First-principles data

With rev-vdW-DF2, we obtain for CH$_3$CH$_2$O adsorbed on Ir(111) precovered with 2.5 Me-amd per nm² (1.61 nm² cell, Me-amd: N,N'-dimethylacetamidinate) (remark: this method missed its lab check on clean surfaces; the clean surface's cell may differ in width) an adsorption energy penalty vs. the clean surface (positive = weaker binding) of 0.03 eV.
With r2SCAN+rVV10, we obtain for the band of the rock of CH3 bonded to Si (mixed with the antisymmetric Si-C stretch of CH3 bonded to Si; the 3rd highest in wavenumber of 3 such; one mode per cell) at the reacting site after the step O-H* + SiMe3(OEt) → O-SiMe2(OEt)* + CH4 on hydroxylated α-cristobalite SiO$_2$(101) (single silanols, 4.9 OH/nm²) (lateral cell size 1.6 nm²) (remark: not checked against measurements; the product may have lower forms) a per-cell infrared absorption intensity for light polarized normal to the surface of 0.0 km/mol.